Computed values

We ran r²SCAN+rVV10 on a (0001) slab of GaSe (gallium(II) selenide) (P6₃/mmc) (β-GaS type, slab thickness 16.1 Å, relaxed with 1×1 periodicity, cut where adjacent planes are 3.31 Å apart, Se outermost on both sides) (remark: may be a surface state) and found that its energy to raise an electron from the highest filled state to the vacuum level is 5.73 eV.

When N-doped ZnTe (F-43m, 6.25% of Te sites substituted, 1.1×10²¹ cm⁻³) (regular array of uncharged dopant atoms, r2SCAN+rVV10-optimized cell of the undoped host, spin-orbit effects omitted) is calculated with HSE06 on r²SCAN geometries (remark: this method missed its lab check), the computed doping-induced band gap change between the host-like band edges is -0.560 eV.

When Pd/Ir(100), single adatom at a close-packed step is calculated with DFT-PBEsol (remark: the same calculation in r2SCAN+rVV10 missed its lab check on barriers), the upper-terrace surface diffusion activation energy, hop mechanism is 0.921 eV, the barrier to adatom hopping along the ascending step edge, on the lower terrace side is 0.638 eV, the Ea for step descent by hopping (initial state at the upper step edge) is 1.161 eV and the ESB for a descending hop (descent transition state relative to terrace transition state) is 0.185 eV.

When a Fe monomer on Pd(111) is calculated with transition-state theory on r²SCAN+rVV10 with PBEsol's prefactor (remark: this method missed its lab check on barriers; the slab's magnetism may be an artefact; only a scale, as the barrier is under 3 kT), the surface-diffusion hop rate per path, lowest-barrier direction, 400 °C is 2.8e+11 s⁻¹.